| Crystal | Symmetry | System | Method | Ionization energy [eV] |
|---|---|---|---|---|
| molybdomenite (lead selenite) | - | nanosheet, 3L | rVV10 | 6.0 |
| In2Ga3As4Sb(11-20) slab | R3m | thickness t = 4.2 Å | PBEsol | 5.1 |